Computed values

tetragonal Ca2Cu4GeAs3 [P-4m2, no. 115], neutral As_Cu defect (site 1 of 3), vs. pure elements, 30 atoms/cell
functional: LDA
remark: doubtful: it includes the strain energy of another functional's geometry
defect formation energy: 1.63 eV

Cs2CoS2F [P-3m1], neutral S vacancy, 24-atom cell, from the pure elements
functional: HSE06
remark: doubtful: it includes the strain energy of another functional's geometry
defect formation energy: 1.21 eV